Computed values

| compound | space group | case | theory | E$_{vac}$ − E$_{CBM}$ [eV] |
|---|---|---|---|---|
| UN$_{2}$ (111) surface | #225 | 15.1-Å-thick slab | mTASK | 3.9 |
| Sr$_{5}$Sn$_{2}$ (001) surface | #15 | 4.2-Å-thick slab | DFT (r2SCAN) | 2.0 |
| ScAlN2 | - | (001) film, about 8 Å thick ({100} on the underlying cubic axes) | DFT (r2SCAN) | 1.9 |
| Sn$_{3}$GeSe$_{4}$ (110) surface | #13 | 10.5-Å-thick slab | hybrid DFT (HSE06) | 3.5 |